DFT results

Crystal  Method  Remark  Result
a single Mo adatom on Cu(110)  RPBE  the same calculation in r2SCAN+rVV10 missed its lab check on barriers; the adatom is metastable, as it's lower once it enters or rearranges the surface; functionals disagree on its spin  lowest-barrier direction's hop activation energy 0.154 eV; hopping diffusion barrier along the second easiest direction 1.227 eV; adatom–surface atom exchange barrier, E_ex 0.160 eV
a single W adatom on Ru(0001) with Ta in a quarter of its top layer  GGA-PBEsol  not checked against measurements; the added element's arrangement is assumed  lowest-barrier direction's hop activation energy 1.700 eV
a single Mo adatom on W(110) with Pb in a quarter of its top layer  RPBE  not checked against measurements; the adatom is metastable, as it's lower once it enters or rearranges the surface; the added element's arrangement is assumed  lowest-barrier direction's hop activation energy 1.688 eV; adatom–surface atom exchange barrier, E_ex 1.487 eV
single W adatom on Mo(110) with 0.25 ML Si substituted into the top layer  r2SCAN+rVV10  not checked against measurements; the added element's arrangement is assumed  lowest-barrier direction's hop activation energy 1.103 eV; adatom–surface atom exchange barrier, E_ex 0.768 eV